{"compound": "interstitial hydrogen in amorphous indium tungsten zinc oxide (In:W:Zn = 3:1:2)", "system": "155-atom sample no. 2", "method": "DD-PBE0", "remark": "a learned potential made the glass; the activation energy is too high, to judge by measurements on In-Ga-Zn oxides", "long-range migration barrier from the deepest site (charge +1) [eV]": 1.13}
{"compound": "interstitial H in amorphous In2O3 (in cells of 150 atoms)", "system": "150-atom sample no. 3", "method": "DD-PBE0", "remark": "a learned potential made the glass; the activation energy is too high, to judge by measurements on In-Ga-Zn oxides", "long-range migration barrier from the deepest site (charge +1) [eV]": 1.26}
{"compound": "interstitial hydrogen in amorphous indium gallium magnesium oxide (In:Ga:Mg = 1:1:1)", "system": "154-atom sample no. 4", "method": "r2SCAN meta-GGA", "remark": "a learned potential made the glass; the activation energy is too high, to judge by measurements on In-Ga-Zn oxides", "long-range migration barrier from the deepest site (charge +1) [eV]": 1.46}